Calculated properties

DFT-HSE06 gives C_Si + H near the SiO<sub>2</sub>/4H-SiC interface on the (11-20) face (0.9 Å into the 4H-SiC from interface 1) (remark: one site in one model; its depth differs with its charge; this method missed its lab check) a C-13 isotropic hyperfine constant (A<sub>iso</sub>) on the maximum-spin atom, charge state 0 of 100.7 MHz. DFT-HSE06 predicts that C on Ga's site with added H near the interface of SiO2 on the polar faces of GaN (3.7 Å into the GaN from interface 1, the Ga face, (0001), of GaN against SiO2) (remark: one site in one model; the passivant doesn't stay bonded at the defect; this method missed its lab check) has a C-13 isotropic hyperfine constant (A<sub>iso</sub>) on the maximum-spin atom, charge state +1 of 209.9 MHz. DFT-HSE06 predicts that C_i near the a-HfO<sub>2</sub>/a-InGaZn<sub>4</sub>O<sub>7</sub> interface (1.1 Å into the amorphous InGaZn4O7 from interface 2, bonded to 3 O at charge +4, bonded to 1 In + 2 O at charge 0) (remark: one site in one model; its depth differs with its charge; this method missed its lab check) has a C-13 isotropic hyperfine constant (A<sub>iso</sub>) on the maximum-spin atom, charge state +3 of 444.0 MHz.